Formula, Space group, Case, Functional, Remark, Result
La2Rh5B4, "Fmmm, #69", -, HISS+SOC, -, electronic DOS in a window of about ±0.4 eV centered on the Fermi energy 0.238 states/eV per atom
α-hafnium metal(0001), -, film thickness 12.5 Å, LDA, -, electronic DOS in a window of about ±0.2 eV centered on the Fermi energy 1.026 states/eV per atom
SrCuCo2F8(010), "Cmmm, #65", film thickness 10.8 Å, PBEsol, doubtful: the cell isn't fully relaxed, magnetization M 0.6 μ_B/atom
AgCuAl(010), "P2_1/m, #11", film thickness 4.4 Å, r2SCAN, -, γ_surf 1.1 J/m²
TlCdCrCl6, P312, -, HSE12, -, magnetization M 0.3 μ_B/atom
CdZn5S2Se4, "P1, #1", "substitutional Ag impurity at the Zn site (site 5 of 5), 1/10 substitution", DD-RSH-CAM, doubtful, total magnetic moment per cell 0.500 μB; highest spin moment of any atom 0.058 μB
Ga4Al4N5As3, "Cm, #8", "neutral missing Al atom (next to 2 N), 32-atom host supercell", r2SCAN, -, maximum change in position of a host atom 0.458 Å
Ti6CSb2(111), "Fm-3m, #225", film thickness 9.6 Å, r²SCAN+D3(BJ)+SOC, -, work function 4.0 eV
MgZn3O4, Pmc21, "N substituting for O (site 1 of 4), 12.5% N", HSE06, -, calculated E_LUMO − E_HOMO 0.000 eV
β-nickel monoaluminide, -, -, r²SCAN+rVV10+SOC, -, electronic DOS in a window of about ±0.4 eV centered on the Fermi energy 0.434 states/eV per atom
ZnAlAsS(11-20), "R3m, #160", film thickness 5.9 Å, HSE06, -, calculated min. direct gap 1.892 eV
Sr3Sn2O7, "Cmcm, #63", "substitutional Ag impurity at the Sr site (8-fold site), 1/6 substitution", MS0, doubtful: it includes the strain energy of another functional's geometry, energy of substitution 7.1 eV
PtAl4Si, "P4/mmm, #123", "substitutional Bi impurity at the Si site, 1/4 substitution", WC, -, electronic DOS in a window of about ±0.4 eV centered on the Fermi energy 0.313 states/eV per atom
IrPtNi2Al4, I4mm, "(100) surface, 10.1 Å film", HSE06, -, electronic DOS in a window of about ±0.2 eV centered on the Fermi energy 0.275 states/eV per atom
ordered In0.75Al0.25P0.75As0.25, "Cm, #8", -, r2SCAN, -, lattice constant a 8.273 Å; cell length b 8.258 Å; c 7.142 Å
GaAl2P2Sb(100), "I-4m2, #119", film thickness 8.0 Å, HSE06, -, VBM depth below vacuum 5.3 eV